Simulation summary

We ran HSE on Li6C3Br2 [P2_1/c] and found that its formation energy is -0.56 eV per atom.